{"formula": "CoNiSi4", "sg": "C2/m", "xc": "LDA", "unit cell dimension a [Å]": 12.45, "cell length b [Å]": 3.751, "c lattice constant [Å]": 6.500, "ρ [g cm⁻³]": 5.113, "nearest-neighbor distance averaged over all atoms [Å]": 2.281, "∠(a, c) of the conventional cell [deg]": 100.1}
{"formula": "MgZnSe2", "sg": "P3m1", "case": "Sb_Se (next to 4 Mg), 1 out of 16", "xc": "PBE", "unit cell dimension a [Å]": 4.142, "c lattice constant [Å]": 13.82, "mean dopant–neighbour distance over the 4 closest atoms [Å]": 2.763, "relative change in volume per atom [%]": 1.680}
{"formula": "TaSi4C5", "sg": "P3m1", "case": "B substituting for C (site 3 of 5), 1 in 20", "xc": "r2SCAN", "unit cell dimension a [Å]": 3.144, "c lattice constant [Å]": 13.10, "mean dopant–neighbour distance over the 4 closest atoms [Å]": 2.043, "relative change in volume per atom [%]": 0.579}
{"formula": "Rb3CuO2", "sg": "P21/c", "case": "Cs_Rb (site 2 of 3), 1 out of 12", "xc": "PBEsol", "unit cell dimension a [Å]": 6.685, "cell length b [Å]": 9.631, "c lattice constant [Å]": 9.387, "mean dopant–neighbour distance over the 3 closest atoms [Å]": 3.004, "relative change in volume per atom [%]": 1.005}
{"formula": "Si2C3", "case": "(001) film, about 8 Å thick", "xc": "PBEsol", "unit cell dimension a [Å]": 3.001, "cell length b [Å]": 15.55, "nearest-neighbor distance averaged over all atoms [Å]": 1.645, "thickness excluding van der Waals radii [Å]": 8.511}
{"formula": "Fe4CoPt2Ni", "sg": "Amm2", "xc": "PBEsol", "unit cell dimension a [Å]": 4.198, "cell length b [Å]": 5.160, "c lattice constant [Å]": 8.947}
{"formula": "Hg2Mg2S3Se", "sg": "P3m1", "case": "Al substituting for Hg (site 1 of 2), 25% Al", "xc": "PBE", "unit cell dimension a [Å]": 4.176, "c lattice constant [Å]": 13.44, "mean dopant–neighbour distance over the 4 closest atoms [Å]": 2.427, "relative change in volume per atom [%]": -2.188}
{"formula": "CoP3 skutterudite", "case": "Cu_Co, 1 out of 8", "xc": "PBE", "unit cell dimension a [Å]": 7.759, "mean dopant–neighbour distance over the 6 closest atoms [Å]": 2.337, "relative change in volume per atom [%]": 1.596}
{"formula": "Co2NiCu3", "sg": "P-3m1", "case": "Pd substituting for Co, 25% Pd", "xc": "PBE", "unit cell dimension a [Å]": 2.562, "c lattice constant [Å]": 12.54, "mean dopant–neighbour distance over the 12 closest atoms [Å]": 2.625, "relative change in volume per atom [%]": 4.110}
{"formula": "NbMoAl10", "sg": "R-3", "case": "Si substituting for Al (next to 9 Al and 3 Mo), 1 in 40", "xc": "PBE", "unit cell dimension a [Å]": 4.991, "c lattice constant [Å]": 26.47, "mean dopant–neighbour distance over the 12 closest atoms [Å]": 2.807, "relative change in volume per atom [%]": -0.428}
{"formula": "In2Al4P3As3", "sg": "Cm", "xc": "r2SCAN", "unit cell dimension a [Å]": 13.37, "cell length b [Å]": 4.042, "c lattice constant [Å]": 11.45}
{"formula": "ZrTiN2", "sg": "R-3m", "xc": "PBEsol", "unit cell dimension a [Å]": 3.106, "c lattice constant [Å]": 15.15}
{"formula": "CdZnO2", "sg": "P3m1", "case": "Al_Cd (site 2 of 3), 1 out of 12", "xc": "PBE", "unit cell dimension a [Å]": 3.428, "c lattice constant [Å]": 16.82, "mean dopant–neighbour distance over the 4 closest atoms [Å]": 1.810, "relative change in volume per atom [%]": -1.621}
{"formula": "SnSi7", "sg": "Fmm2", "xc": "PBE", "unit cell dimension a [Å]": 7.942, "cell length b [Å]": 7.949, "c lattice constant [Å]": 11.19, "ρ [g cm⁻³]": 2.964, "nearest-neighbor distance averaged over all atoms [Å]": 2.398, "avg. distance from Sn to its 4 NNs [Å]": 2.579}
{"formula": "AlAs", "case": "Eu_Al, 1 out of 27", "xc": "PBE", "unit cell dimension a [Å]": 5.765, "mean dopant–neighbour distance over the 4 closest atoms [Å]": 2.814, "relative change in volume per atom [%]": 1.925}
{"formula": "Mg2ZnO3", "sg": "P-3m1", "case": "B substituting for Zn, 1 in 4", "xc": "PBEsol", "unit cell dimension a [Å]": 3.079, "c lattice constant [Å]": 7.457, "mean dopant–neighbour distance over the 6 closest atoms [Å]": 2.010, "relative change in volume per atom [%]": 6.270}